Within rev-vdW-DF2//r2SCAN+rVV10, the reaction NH3(g) → N(surface) + 3/2 H2(g) on Ru(0001) surface carrying 15.9 adsorbed nitrogen atoms per nm², with no termination before adsorption (surface unit cell of 0.76 nm²) (remark: r2SCAN+rVV10 missed its lab check; a rebuilt layer, which a real surface needn't reach) is found to have a mean reaction energy between zero coverage and this coverage of 0.75 eV.

Within (RPA+rSE)@PBEsol//r2SCAN+rVV10, the reaction HCl(g) → HCl(surface, split or whole) on hydroxylated α-Al$_2$O$_3$(0001) with 15.3 bridging OH/nm², after adsorption of 5.8 HCl/nm² (surface unit cell of 1.37 nm²) (remark: not checked against measurements) is found to have a mean reaction energy between zero coverage and this coverage of -0.54 eV.

Within rev-vdW-DF2//r2SCAN+rVV10, the reaction HI(g) → I(surface) + 1/2 H2(g) on initially bare Cu(111), after adsorbing 6.1 I per nm² (0.66 nm² cell) (remark: r2SCAN+rVV10 missed its lab check) is found to have a mean reaction energy between zero coverage and this coverage of -1.72 eV.

The reaction O(g) → O(surface) on Si0.5Ge0.5(100)-(2×1), with one H on each dimer atom, after adsorbing 19.6 O per nm² (1.23 nm² cell) was studied in r2SCAN+rVV10 (remark: this method missed its lab check on metals; a rebuilt layer, which a real surface needn't reach; one random arrangement of the alloy), where its mean reaction energy between zero coverage and this coverage equals -6.61 eV.